Within HSE06, TaHfW3 [I4mm] is found to have a computed band gap of 0.0 eV.
wurtzite BP was studied in r2SCANh, where its computed band gap equals 1.7 eV. Experiment gives BP (zinc blende, F-43m) a band gap of 2.0 eV.
Within HSE06, rock-salt MgSe [Fm-3m] is found to have a computed band gap of 2.7 eV. Experiment gives MgSe (zincblende, F-43m) a band gap of 4.0 eV.
Within rVV10, Pt3STe3Se2 [R3] is found to have a computed band gap of 0.0 eV.
Within GW (G₀W₀@HSE06), ScZnRhO4 [Imma] is found to have a computed band gap of 3.0 eV.
Within HSE06, TaTi3CN [Cm] is found to have a computed band gap of 0.0 eV.
W2TaB2 [P4/mbm] was studied in MS1, where its computed band gap equals 0.0 eV.
BiTe2 [C2/m] was studied in LDA, where its computed band gap equals 0.0 eV.
MgCN2 [R-3m] (-3% uniaxial strain parallel to [11-20]) was studied in DD-r2SCANH, where its computed band gap equals 6.3 eV.
Within HSE06, Ga4Al2Sb5As [C222] is found to have a computed band gap of 0.0 eV.
SrZrSeO6 [P312] (on the lattice of SrZrTeO6) was studied in WC, where its computed band gap equals 1.6 eV.
Within GGA-PBEsol, CdIn2SiO6 [R3] (keeping the ZnIn2SiO6 lattice) is found to have a computed band gap of 1.8 eV.
Within GW (G₀W₀@r2SCAN), Pb2Nb2O7 [C2/m] (on the lattice of Sn2Nb2O7) (remark: doubtful: the step to a band edge, which was taken from another method's bands, may not hold here) is found to have a computed band gap of 4.1 eV.
Within LAK, ReIn [P6/mmm] is found to have a computed band gap of 0.0 eV.
IrNiSi2 [Pmn21] was studied in HISS, where its computed band gap equals 0.0 eV.
Within HSE06, Y2ScInN4 [Pmm2] (-3.6% uniaxial strain along [001], other dimensions held) is found to have a computed band gap of 1.7 eV.
Within r²SCAN, In3AlP3N [Pmm2] is found to have a computed band gap of 0.0 eV.
Ba3SrNb2O9 [P-3m1] (under biaxial strain of -2.4% in the (0001) plane) was studied in GGA-PBEsol, where its computed band gap equals 3.1 eV.
Ta2Nb2CN [P3m1] (under biaxial strain of +1% in the (0001) plane) was studied in r2SCAN+SOC, where its computed band gap equals 0.0 eV.
Within HSE06, Sn3S5Te [P3m1] (keeping the Zr3S5Te lattice) is found to have a computed band gap of 0.0 eV.
Within r2SCAN+SOC, YZrCu2 [Amm2] (keeping the YZrPd2 lattice) is found to have a computed band gap of 0.0 eV.
Within r2SCAN+SOC, LuScHf2Ge8 [Cm] is found to have a computed band gap of 0.0 eV.
Within BLYP, ZrTa3O6 [R-3] is found to have a computed band gap of 1.1 eV.
Within vdW-DF3-opt2, GeSiC [Imm2] is found to have a computed band gap of 0.0 eV.
Within GW (G₀W₀@HSE06), CsRbHOCl [P1] is found to have a computed band gap of 6.0 eV.
Within HSE06, ScZr3N4 [Pm-3m] is found to have a computed band gap of 0.0 eV.
1T-HfSe2 (under biaxial strain of -1.2% in the (0001) plane) was studied in TASK, where its computed band gap equals 1.2 eV. Experimentally, HfSe2 (P-3m1) has a band gap of 1.13 eV (n-type).
Within M06, Be4SeTe3 [P-4m2] is found to have a computed band gap of 3.5 eV.
GeSi3O8 [C2/m] was studied in HSE06, where its computed band gap equals 6.2 eV.
Within r²SCAN, TaRh2Zn [Fm-3m] is found to have a computed band gap of 0.0 eV.
Within r²SCAN, LiMoOsAl [F-43m] (under biaxial strain of -1.2% in the (001) plane) is found to have a computed band gap of 0.0 eV.
RbVCl6 [F-43m] (keeping the KVCl6 lattice) was studied in HSE12, where its computed band gap equals 2.4 eV.